When RbKPtTe2 (space group Imm2, #44) is calculated with HISS, the theoretical largest energy gap near the Fermi level is 1.971 eV and the theoretical electronic gap between occupied and empty levels is 1.971 eV.

When the (110) surface of Mn2IrAl (space group F-43m, #216) (4.1 Å thick layer) is calculated with r²SCAN+rVV10, the magnetic moment per atom is 2.19 μ_B/atom.

We ran PET-OMAD-S (machine-learned potential) on Ti4Ta2C5 (space group C2/m, #12) and found that its volume per atom is 11.2 Å³ per atom.

We ran r2SCAN meta-GGA on the (010) surface of In4NP2As (space group Cm, #8) (6.0 Å thick layer) and found that its surface energy is 0.69 J/m^2.

When CrRuIrGa (space group F-43m, #216) is calculated with GGA-PBEsol (remark: not the ground state), the θD from the mean sound velocity is 430.4 K.

When an atomically thin sheet of ordered Zr0.75Ti0.25Te2 (space group R-3m, #166) (layer number N = 1) is calculated with HSE12s, the work function Φ is 4.95 eV.

When Ta2V4FeIr (space group Pm) is calculated with GGA-PBEsol, the theoretical band gap Eg is 0.00 eV.

We ran TASK on a neutral Pd-on-Te antisite (Pd_Te) in CrPd5Te (space group P4/mmm, #123) (simulation box of 28 atoms) (remark: not the ground state) and found that its electronic density of states near the Fermi level (within about 0.4 eV) is 0.860 states/eV per atom, its spin polarization near EF is 48.84 %, its net spin magnetic moment per cell is 14.38 μB and its largest atomic spin magnetic moment is 3.830 μB.